a-Si₃N₄ surface bearing 4.3 NH₂ groups and 4.3 NH groups per nm², reaction N-H* + Ru(tmm)(CO)3 → N-Ru(CO)3(tmm·H)* (Ru(tmm)(CO)3 = tricarbonyl(trimethylenemethane)ruthenium) at a full inhibitor layer of benzoic acid (bound by PhCOOH + NH2* → C7H5O2* + NH3; 4.3 per nm²), less one molecule per cell,, 1.16 nm² cell, gas at 10 Pa by transition-state theory on optB88-vdW//r2SCAN+rVV10 (remark: not checked against measurements; from a constrained structure, not a true saddle; its edge-sharing tetrahedra may be unusually reactive; one patch of a glass that a learned potential made; the slab has a lower form; the true top may be higher; with estimated vibrations) => log10 of the rate constant of the reaction from the adsorbed state in s⁻¹ (250 °C) -13.4
amorphous Si2N2O with 1.7 NH2, 3.4 OH and 3.4 NH per nm², reaction Ru(tmm)(CO)3 → RuC7H6O3* (in which the surface's Si-N bond parts; Ru(tmm)(CO)3 = tricarbonyl(trimethylenemethane)ruthenium), 1.18 nm² cell, gas at 10 Pa by transition-state theory on ωB97M-V//r2SCAN+rVV10 (remark: r2SCAN+rVV10 missed its lab check on sticking probabilities; its edge-sharing tetrahedra may be unusually reactive; one patch of a glass that a learned potential made; the slab has a lower form; with estimated vibrations) => log10 of the rate constant of the reaction from the adsorbed state in s⁻¹ (250 °C) -10.3
bare Ru(0001), reaction Ru(tmm)(CO)3 → Ru(tmm)(CO)2* + CO* (Ru(tmm)(CO)3 = tricarbonyl(trimethylenemethane)ruthenium) at a full inhibitor layer of bis(dimethylamino)dimethylsilane (bound by SiMe2(NMe2)2 → SiC6H17N2* + ½ H2; 1.9 per nm²), 1.57 nm² cell, gas at 10 Pa by transition-state theory on optB88-vdW//r2SCAN+rVV10 (remark: not checked against measurements; from a constrained structure, not a true saddle; the inhibitors move aside, over an unknown barrier; the top may be a constrained point on the way into the layer; with estimated vibrations) => log10 of the rate constant of the reaction from the adsorbed state in s⁻¹ (250 °C) -1.9
amorphous HfO2 with 6.7 OH per nm², reaction O-H* + HfI4 → O-HfI3* + HI at a full inhibitor layer of ethanol (bound by EtOH + OH* → C2H5O* + H2O; 5.9 per nm²), less one molecule per cell,, 1.19 nm² cell, gas at 10 Pa by transition-state theory on optB88-vdW//r2SCAN+rVV10 (remark: not checked against measurements; a lower path may exist; an unconfirmed saddle; one patch of a glass that a learned potential made; with estimated vibrations) => log10 of the rate constant of the reaction from the adsorbed state in s⁻¹ (250 °C) -1.4
OH-terminated amorphous Al₂O₃ (7.2 OH nm⁻²), reaction [C5H7O2]* + MoO2Cl2 → Cl* + [C5H7O2]MoO2Cl* at a full inhibitor layer of acetylacetone (enol) (bound by Hacac + OH* → C5H7O2* + H2O; 3.6 per nm²), less one molecule per cell,, 1.11 nm² cell, gas at 10 Pa by transition-state theory on HSE06-D3(BJ)//r2SCAN+rVV10 (remark: not checked against measurements; a surface atom is drawn up, over an unknown barrier; from a constrained structure, not a true saddle; one patch of a glass that a learned potential made; the slab has a lower form; the top may be a constrained point on the way into the layer; with estimated vibrations) => log10 of the rate constant of the reaction from the adsorbed state in s⁻¹ (400 °C) 7.7
clean TiN (100) facet, reaction BuCHCH2 → C6H11* + H* (by C-H scission, with the H going to the surface's N; BuCHCH2 = 1-hexene), 1.16 nm² cell, gas at 10 Pa by transition-state theory on optB88-vdW//r2SCAN+rVV10 (remark: r2SCAN+rVV10 missed its lab check on sticking probabilities; crowded by its periodic images; with estimated vibrations) => log10 of the rate constant of the reaction from the adsorbed state in s⁻¹ (250 °C) 2.7
amorphous SiO2 with 4.1 OH per nm², reaction [CHO2]* + Ru(EtCp)2 → EtCp* + [CHO2]Ru(EtCp) (Ru(EtCp)2 = bis(ethylcyclopentadienyl)ruthenium) at a full inhibitor layer of HCOOH (bound by HCOOH + OH* → CHO2* + H2O; 4.1 per nm²), less one molecule per cell,, 1.45 nm² cell, gas at 10 Pa by transition-state theory on HSE06-D3(BJ)//r2SCAN+rVV10 (remark: not checked against measurements; from a constrained structure, not a true saddle; one patch of a glass that a learned potential made; the constraint may raise the top; the slab has a lower form; with estimated vibrations) => log10 of the rate constant of the reaction from the adsorbed state in s⁻¹ (250 °C) -25.5
clean Cu(111), reaction Ru(tmm)(CO)3 → Ru(CO)3* + tmm* (Ru(tmm)(CO)3 = tricarbonyl(trimethylenemethane)ruthenium) at a full inhibitor layer of butanethiol (bound by BuSH → C4H9S* + ½ H2; 6.1 per nm²), 1.48 nm² cell, gas at 10 Pa by transition-state theory on rev-vdW-DF2//r2SCAN+rVV10 (remark: not checked against measurements; a surface atom is drawn up, over an unknown barrier; from a constrained structure, not a true saddle; its electronic state is in doubt; with estimated vibrations) => log10 of the rate constant of the reaction from the adsorbed state in s⁻¹ (250 °C) -31.8
clean W(110), reaction MoCl5 → MoCl4* + Cl* at a full inhibitor layer of bis(dimethylamino)dimethylsilane (bound by SiMe2(NMe2)2 → SiC4H12N* + C2H6N*; 1.3 per nm²), less one molecule per cell,, 1.48 nm² cell, gas at 10 Pa by transition-state theory on rev-vdW-DF2//r2SCAN+rVV10 (remark: not checked against measurements; with estimated vibrations) => log10 of the rate constant of the reaction from the adsorbed state in s⁻¹ (400 °C) 9.6
bare tetragonal W2N(001), of the β-Mo2N type, reaction SiMe3(NMe2) → SiMe3* + NMe2* (SiMe3(NMe2) = (dimethylamino)trimethylsilane), 1.46 nm² cell, gas at 10 Pa by transition-state theory on optB88-vdW//r2SCAN+rVV10 (remark: r2SCAN+rVV10 missed its lab check on sticking probabilities; a lower path may exist; a structure isn't fully relaxed; its electronic state is in doubt; the slab has a lower form; with estimated vibrations) => log10 of the rate constant of the reaction from the adsorbed state in s⁻¹ (250 °C) 3.5
clean Mo(110), reaction Ti(NMe2)4 → Ti(NMe2)3* + NMe2* (Ti(NMe2)4 = tetrakis(dimethylamido)titanium), 1.12 nm² cell, gas at 10 Pa by transition-state theory on rev-vdW-DF2//r2SCAN+rVV10 (remark: this method missed its lab check on sticking probabilities; with estimated vibrations) => log10 of the rate constant of the reaction from the adsorbed state in s⁻¹ (250 °C) 8.5
H-passivated Si(100)-2×1 with each dimer atom bonded to one H, reaction AcOH → C2H4O2* (in which the surface's Si-Si bond parts; AcOH = acetic acid), 1.18 nm² cell, gas at 10 Pa by transition-state theory on ωB97M-V//r2SCAN+rVV10 (remark: r2SCAN+rVV10 missed its lab check on sticking probabilities; with estimated vibrations) => log10 of the rate constant of the reaction from the adsorbed state in s⁻¹ (250 °C) -4.1
amorphous Ta2O5 with 4.7 OH per nm², reaction O-H* + MoOCl4 → O-MoCl4(OH)*, 1.27 nm² cell, gas at 10 Pa by transition-state theory on optB88-vdW//r2SCAN+rVV10 (remark: r2SCAN+rVV10 missed its lab check on sticking probabilities; includes a surface proton's move; one patch of a glass that a learned potential made; the slab has a lower form; with estimated vibrations) => log10 of the rate constant of the reaction from the adsorbed state in s⁻¹ (250 °C) 5.8